When hexagonal NTiVZr [P-6m2] is calculated with r2SCAN, the density of states within about 0.2 eV of the Fermi level is 1.027 states/eV per atom.